Cd2HgBr3I3 (I-4m2), at 2 GPa by PBE+D3(BJ) -> calculated energy band gap 0.00 eV
CoCuTe4 (P21/c), +3% biaxial strain in the (001) plane, other dimensions held by PW91 -> calculated energy band gap 0.00 eV